Simulation summary

Formula & System & Method & Remark & Valence band maximum with respect to the top-surface vacuum level [eV] & CB edge position vs. top vacuum level [eV] \\
\hline
AbA-BcB-AbA-stacked 3-layer WS$_{2}$ & sites lettered from the bottom, anions in capitals & rev-vdW-DF2 & not checked against measurements & -5.389 & -4.175 \\
5-layer stack of WSe2 in AbA BcB CaC BcB CaC stacking & sites lettered from the bottom, anions in capitals & LDA & not checked against measurements & -5.102 & -4.127 \\